Calculated properties

At the HISS level, amorphous gallium zinc oxide (2:1 Ga:Zn) with one O replaced by N (O site originally coordinated by two Ga (1.82, 1.95 Å) and one Zn (1.98 Å), Fermi level at the CBM, referenced to ½N$_2$ and ½O$_2$) (remark: a learned potential made the glass; not checked against measurements, and a related check on crystals missed; one site in one model) shows an E$_f$ (q = +1) of 5.98 eV and an E$_f$ (q = -1) of 3.26 eV.

According to RPBE//rev-vdW-DF2, SiH$_3$ on Ir(111) with 2.5 Me-amd nm⁻² preadsorbed (1.61 nm² cell, Me-amd: N,N'-dimethylacetamidinate) (remark: the same calculation in rev-vdW-DF2 missed its lab check on clean surfaces; a bond is so stretched that an adsorbate may be little more than its pieces) has a ΔE$_f$ [SiH$_4$(g)/H$_2$(g) reference] of -1.28 eV.

At the rev-vdW-DF2 level, OH on Si-terminated tetragonal WSi$_2$(112) with 12.9 preadsorbed O atoms per nm² (A = 1.24 nm²) (remark: this method missed its lab check on clean surfaces; the surface itself rearranges; the layer rearranges into a higher form than its reference, and a lower one may exist; may include a further rebuilding of the surface) shows a ΔE$_f$ [H$_2$O(g)/H$_2$(g) reference] of -1.64 eV and a shift in adsorption energy vs. the clean surface (positive if weaker) of -0.25 eV.

At the rev-vdW-DF2 level, oxygen adatom on CO-precovered rhodium (211) (9.4 × 10¹⁴ CO per cm²) (A = 1.07 nm²) (remark: this method missed its lab check on clean surfaces) shows a ΔE$_f$ [H$_2$O(g)/H$_2$(g) reference] of 0.96 eV and a shift in adsorption energy vs. the clean surface (positive if weaker) of 0.87 eV.

According to RPBE//rev-vdW-DF2, cyclo[C(CC)CHCHCHCH]* on Al/Ru-terminated RuAl(110) (remark: the same calculation in rev-vdW-DF2 missed its lab check) has a ΔE$_f$ [CH$_4$(g)/H$_2$(g) reference] of 9.67 eV.

At the HISS level, Hf-site Ga near the a-HfO$_2$/a-InGaZn$_4$O$_7$ interface (6.0 Å into the amorphous HfO2 from interface 2, at a site bonded to 6 O, Fermi level at the VBM of amorphous InGaZn4O7, against α-Ga and hcp Hf) (remark: one site in one model; a charge may be bound only by the small cell; a hybrid's energy for a metal is a doubtful reference; not checked against measurements) shows an E$_f$ (q = 0) of 7.44 eV.

At the rev-vdW-DF2 level, H atom adsorbed on Mo(110) at an I precoverage of 5.3 nm⁻² (A = 1.12 nm²) (remark: this method missed its lab check on clean surfaces) shows a formation energy E$_f$ with respect to gaseous H$_2$ of -0.61 eV and a shift in adsorption energy vs. the clean surface (positive if weaker) of 0.09 eV.

At the r2SCAN meta-GGA level, interstitial H in the near-interface region of the Al$_2$O$_3$/As-terminated GaAs(001) system (2.4 Å into the GaAs from interface 2, the lower As-terminated (001) face of GaAs against Al2O3, bonded to 1 As at charge +1, bonded to 1 Ga at charge -1, Fermi level at the VBM of GaAs, against H2 molecules) (remark: one site in one model; its depth differs with its charge; not checked against measurements) shows an E$_f$ (q = +1) of 0.00 eV and an E$_f$ (q = -1) of 1.68 eV.

At the RPBE//rev-vdW-DF2 level, AlH(CH$_3$) on Al/Ir-terminated IrAl(110) with 9.8 preadsorbed F atoms/nm² (A = 1.02 nm²) (remark: the same calculation in rev-vdW-DF2 missed its lab check on clean surfaces; the surface itself rearranges; the layer rearranges into a higher form than its reference, and a lower one may exist; the layer has a lower arrangement that the search missed; the search may have missed a lower arrangement of the layer; may include a further rebuilding of the surface) shows a formation energy with respect to solid Al and gas-phase CH$_4$ of -2.67 eV.

According to rev-vdW-DF2, CH$_2$/NbSi$_2$(10$\bar{1}$2) (Si termination, CH$_3$ precoverage 7.8 nm⁻²) (A = 1.53 nm²) (remark: this method missed its lab check on clean surfaces; the surface itself rearranges; an adsorbed state may be short-lived; may include a further rebuilding of the surface) has a ΔE$_f$ [CH$_4$(g)/H$_2$(g) reference] of 1.17 eV and a shift in adsorption energy vs. the clean surface (positive if weaker) of 0.73 eV.

At the HSE06 hybrid DFT level, an Al vacancy near the interface of Si3N4 on the polar faces of Al0.25Ga0.75N (5.8 Å into the Al0.25Ga0.75N from interface 1, the metal face, (0001), of Al0.25Ga0.75N against Si3N4, at a site bonded to 4 N, Fermi level at the VBM of Al0.25Ga0.75N, against fcc Al) (remark: one site in one model; a hybrid's energy for a metal is a doubtful reference; not checked against measurements) shows an E$_f$ (q = 0) of 9.69 eV, an E$_f$ (q = -1) of 11.19 eV, an E$_f$ (q = -2) of 13.07 eV and an E$_f$ (q = -3) of 15.40 eV.

At the HISS level, C interstitial near the interface of SiO$_2$ on the (0001) and (000-1) faces of 4H-SiC, model 3 (0.6 Å into the amorphous SiO2 from interface 2, the C face, (000-1), of 4H-SiC against SiO2, bonded to 1 C + 1 O at charge +2, bonded to 1 C + 1 H + 2 Si at charge -2, Fermi level at the VBM of 4H-SiC, against graphite) (remark: one site in one model; includes a wider rearrangement of the stack; not checked against measurements) shows an E$_f$ (q = 0) of 3.03 eV.